Calculated properties

Crystal, Symmetry, System, Functional, Energy of adsorption of H2O at a metal or metalloid ion site [eV], Energy of adsorption of NH3 at a metal or metalloid ion site [eV], Adsorption energy difference (H2O minus NH3) at a metal or metalloid cation site [eV]
anatase titanium(IV) oxide (101), -, on: cation, r2SCAN+U, -0.88, -1.05, 0.17
CaMn(BO3)2 (01-18), R-3c, -, r2SCAN meta-GGA, -1.24, -1.62, 0.38